Simulation summary

Task: estimate the DFT (PBEsol) result for the band of the umbrella of CH3 bonded to Si (3 modes per cell) at the reacting site after the step SiMe3(NMe2) → SiMe3* + NMe2* on clean α-quartz SiO₂(0001), its surface capped by siloxane (Si-O-Si) bridges (1.4 nm² cell) (remark: not checked against measurements; the product may have lower forms; rough, from few k-points).
Answer: IR intensity per cell summed over both in-plane directions 100 km/mol

Q: What does r²SCAN+rVV10 give for the band of the antisymmetric Si-H stretch of SiH2 bonded to Cl and Si (one mode per cell) at the reacting site after the step SiH2Cl2(g) → SiH2Cl* + Cl* (at an adatom and the nearest rest atom (bare Si and bare Si)) on clean, adatom-reconstructed silicon(111)-2×2 surface (1.5 nm² cell) (remark: not checked against measurements; the product may have lower forms)?
A: The infrared intensity per cell for polarization perpendicular to the surface is 0.0 km/mol.